- Hg2Zn2S3Se [P3m1]: SevenNet-0 (machine-learned potential) formation enthalpy -0.44 eV per atom